Br/Cu(100) with 11.8 Br atoms nm⁻² adsorbed on the originally clean surface, A = 1.01 nm² per surface cell by r2SCAN+rVV10 (remark: a rebuilt layer, which a real surface needn't reach; from a provisional projection) -> avg. ICOHP(Cu–Cu) of intact backbonds before modification (lifted surface Cu bound to 3 added Br) -1.09 eV, average ICOHP per intact back bond to Cu on the modified surface (raised surface Cu coordinated by 3 added Br) -0.65 eV